{"compound": "Zr4CoNi", "space_group": "I422, tetragonal", "method": "r2SCAN", "maximum magnetic moment on an individual atom [μB]": 0.72, "μ_0M_s [T]": 0.00, "Fermi-level spin polarization magnitude [%]": 0.0, "magnetic energy difference ΔE = E_other − EFM (lowest-energy other order) [meV per magnetic atom]": -9}
{"compound": "KEuGeS4", "space_group": "P2_1, monoclinic", "method": "r²SCAN+rVV10", "density ρ [g cm⁻³]": 3.64, "formation energy with respect to competing phases [meV atom⁻¹]": 18, "cohesive energy [eV per atom]": 4.13, "density of states at the Fermi level [per eV per atom]": 0.34, "expt.": "KEuGeS4 (monoclinic): density = 3.671 g/cm³ (single crystal, 167 K, X-ray density)"}
{"compound": "Zr3Co4Sn", "space_group": "I4/mmm, tetragonal", "method": "r2SCAN", "magnetic energy difference ΔE = E_other − EFM (lowest-energy other order) [meV per magnetic atom]": 59}
{"compound": "Lu3RhPd2Ga3", "space_group": "P-62m, hexagonal", "method": "r2SCAN", "bulk modulus B [GPa]": 115}